{"formula": "GaAlAsSb", "sg": "Pmm2", "case": "(100) surface, 18.8 Å film", "xc": "DFT-PBEsol", "surface energy [J m-2]": 0.7}
{"formula": "Ta2Ti3C5", "sg": "R-3m", "xc": "DFT (LDA)", "near-Fermi-level density of states (DOS, window half-width ≈ 0.4 eV) [states/eV per atom]": 0.280}
{"formula": "Fe2AlGe", "sg": "Fm-3m", "xc": "DFT-PBEsol", "a-axis length [Å]": 5.655}
{"formula": "Ba2Cu4GeSb3", "sg": "P-4m2", "case": "neutral Cu vacancy (V_{Cu}) (site 1 of 3), calculated in a cell of 30 atoms", "xc": "DFT (r2SCAN)", "near-Fermi-level density of states (DOS, window half-width ≈ 0.4 eV) [states/eV per atom]": 0.382}
{"formula": "V3W5(110) surface", "sg": "P4/mmm", "case": "8.7 Å thick layer", "xc": "HISS", "remark": "doubtful: it includes the strain energy of another functional's geometry", "surface energy [J m-2]": 3.7}
{"formula": "PbZrO3(110) surface", "sg": "P21/c", "case": "8.7 Å thick layer", "xc": "hybrid DFT (HSE06)", "CBM depth below vacuum [eV]": 2.4}
{"formula": "Ti2Pt2Se7Te", "sg": "Pm", "case": "neutral Pt antisite on the Ti site (Pt_{Ti}) (site 2 of 2), 24-atom cell, chemical potentials of the pure elements", "xc": "MACE-MPA-0 (machine-learned potential)", "remark": "doubtful: it includes the strain energy of another functional's geometry", "formation energy E_f [eV]": 2.7}
{"formula": "Zr4GaC2", "sg": "Cmcm", "case": "Ta substituting for Zr (4-fold site), 1 in 24", "xc": "rev-vdW-DF2", "near-Fermi-level density of states (DOS, window half-width ≈ 0.4 eV) [states/eV per atom]": 0.510}
{"formula": "NbCu2Zn3(110) surface", "sg": "P4/mmm", "case": "6.0 Å thick layer", "xc": "DFT (r2SCAN)", "remark": "doubtful", "near-Fermi-level density of states (DOS, window half-width ≈ 0.2 eV) [states/eV per atom]": 0.667}
{"formula": "YScInAl", "sg": "P4mm", "xc": "r2SCAN+SOC", "near-Fermi-level density of states (DOS, window half-width ≈ 0.4 eV) [states/eV per atom]": 0.562}
{"formula": "KLiTlSb", "sg": "R3m", "xc": "PET-OMAD-S (machine-learned potential)", "modulus of rigidity (Hill average) [GPa]": 10.34, "Hill Young's modulus EH [GPa]": 26.20, "single-crystal elastic constant C11 [GPa]": 40.50, "single-crystal elastic constant C12 [GPa]": 14.36, "single-crystal elastic constant C13 [GPa]": 9.20, "single-crystal elastic constant C33 [GPa]": 27.29}
{"formula": "Sr5Si2Bi", "sg": "I4/mcm", "case": "neutral Si vacancy (V_{Si}), 32-atom cell, chemical potentials of the pure elements", "xc": "DFT-PBEsol", "remark": "doubtful: it relaxed to a cell whose proportions differ from the given one's by over 8%", "formation energy E_f [eV]": 2.0}
{"formula": "V3Mo", "sg": "Cmcm", "xc": "PET-OMat-S (machine-learned potential)", "modulus of rigidity (Hill average) [GPa]": 27.77, "Hill Young's modulus EH [GPa]": 79.45, "ν (Hill average)": 0.431, "polycrystalline longitudinal sound velocity [km s⁻¹]": 5.552, "vt (polycrystal) [km s⁻¹]": 1.938, "Debye characteristic temperature from elastic data [K]": 272.3}
{"formula": "YbAu2(110) surface", "sg": "I4/mmm", "case": "7.8 Å thick layer", "xc": "hybrid DFT (HSE06)", "calculated electronic band gap [eV]": 0.0}
{"formula": "Hg2ZnCdS4", "sg": "Cm", "xc": "r2SCAN0", "calculated electronic band gap [eV]": 2.2}
{"formula": "RbK3Cu2As2", "sg": "Pm", "case": "neutral As vacancy (V_{As}) (8-fold site), calculated in a cell of 32 atoms", "xc": "hybrid DFT (HSE06)", "remark": "doubtful: a label or description may not fit the structure that was computed", "calculated largest eigenvalue gap in the neighborhood of the Fermi level [eV]": 0.755}
{"formula": "PtCu2Al", "sg": "I-4m2", "case": "neutral Cu antisite on the Pt site (Cu_{Pt}), 32-atom cell, chemical potentials of the pure elements", "xc": "DFT (r2SCAN)", "formation energy E_f [eV]": 1.4}
{"formula": "Pb2AuI7", "sg": "P-1", "case": "neutral I interstitial (I_{i}), calculated in a cell of 30 atoms", "xc": "DFT (r2SCAN)", "calculated largest eigenvalue gap in the neighborhood of the Fermi level [eV]": 0.387, "calculated occupied-unoccupied gap [eV]": 0.000}
{"formula": "La3Sc2Ge3", "sg": "P63/mcm", "xc": "hybrid DFT (HSE06)", "near-Fermi-level density of states (DOS, window half-width ≈ 0.4 eV) [states/eV per atom]": 0.797}
{"formula": "Na3LaAs2", "sg": "C2/m", "xc": "hybrid DFT (HSE06)", "calculated electronic band gap [eV]": 1.5}
{"formula": "Sn5PbSiO8", "sg": "Imm2", "case": "dopants on mutually distant sites", "xc": "LC-ωPBE", "remark": "doubtful: it includes the strain energy of another functional's geometry", "pair interaction energy (negative = attractive) [eV]": -0.090}
{"formula": "Pt3Pd2Zn4", "sg": "P-3m1", "xc": "DFT (r2SCAN)", "near-Fermi-level density of states (DOS, window half-width ≈ 0.2 eV) [states/eV per atom]": 0.261}
{"formula": "Fe3As(10-10) surface", "sg": "P63/mmc", "case": "13.0 Å thick layer", "xc": "DFT (LDA)", "near-Fermi-level density of states (DOS, window half-width ≈ 0.2 eV) [states/eV per atom]": 1.000, "spin polarisation in the vicinity of the Fermi level [%]": -5.00, "maximum local spin moment [Bohr magnetons]": 2.326}
{"formula": "YPdZn4", "sg": "F-43m", "case": "Hf-on-Y substitution (Hf_{Y}), 1 out of 4", "xc": "OFR2", "remark": "doubtful: it includes the strain energy of another functional's geometry", "energy of substitution [eV]": 1.0}